Computed values

At the HSE03 level, neutral interstitial Sn in Cs2SnI6 (cesium tin(IV) iodide) (Fm-3m) (36 atoms per supercell) shows a calculated HOMO-LUMO energy gap ΔE_HL of 0.000 eV, a total spin moment m_s of the cell of 0.000 Bohr magnetons and a max. atomic spin moment m_s of 0.147 Bohr magnetons.
According to HSE06 hybrid DFT, a neutral Ge monovacancy (site 2 of 2) in Ge3 O8 Si1 (C2) (24 atoms per supercell) has a calculated HOMO-LUMO energy gap ΔE_HL of 2.574 eV, a total spin moment m_s of the cell of 4 Bohr magnetons and a max. atomic spin moment m_s of 0.859 Bohr magnetons.
According to DFT (PBEsol), a Hg atom occupying an Ag lattice site in rock salt silver chloride (Fm-3m) (with 25% mercury) has a calculated HOMO-LUMO energy gap ΔE_HL of 0.000 eV.
According to DFT (PBEsol), a neutral Cd interstitial in MgCd3Zn4O8 (Cm) (32-atom cell) has a calculated HOMO-LUMO energy gap ΔE_HL of 0.111 eV.